Crystal	Symmetry	Case	Theory	Remark	Result
a-SiO2 surface, OH coverage 4.1 nm⁻²	-	reaction O-H* + O-SnBr3* → (O)2SnBr2* + HBr (later ligand exchange; following O-H* + SnBr4 → O-SnBr3* + HBr; the grafted Sn is bonded to one O of the surface), 1.45 nm² cell	HSE06-D3(BJ)//r2SCAN+rVV10	not checked against measurements; one patch of a glass that a learned potential made	reaction energy (to the separated products) 1.41 eV; reaction energy (to the adsorbed products, before desorption) 0.98 eV; desorption energy of the gaseous product 0.43 eV
monoclinic HfO2	P21/c	S on O's site next to Ti on Hf's site, charge -1, spin 1/2, on the O site with 3 Hf at a mean 2.08 Å, about C1 symmetry, nucleus: S with 1 Ti at 2.31 Å and 2 Hf at 2.40 to 2.49 Å, part of the defect, 2.31 Å from the atom with the most spin	r2SCAN on HSE06 geometries	the isotropic part lacks core polarization	isotropic ³³S hyperfine coupling a -7.14 MHz; axial ³³S hyperfine coupling b (A∥ = a + 2b) -0.60 MHz